Calculated properties

According to B3LYP-D4/C-PCM with 12 explicit outer waters, [FeF3(OH)(H2O)2]²⁻(aq) (octahedral, quintet) has an average Fe–F bond length of 2.112 Å, a mean bond length ⟨Fe–OH⟩ of 2.034 Å, a Fe–water bond distance (avg.) of 2.325 Å, a number of solute–H···OH₂ hydrogen bonds to the outer waters of 4 and a count of accepted hydrogen bonds from outer-sphere water of 10.

At the B3LYP-D4/C-PCM with 12 explicit outer waters level, aqueous [FeF6]³⁻ (octahedral, sextet) shows an average Fe–F bond length of 1.970 Å, a number of solute–H···OH₂ hydrogen bonds to the outer waters of 0.00 and a count of accepted hydrogen bonds from outer-sphere water of 10.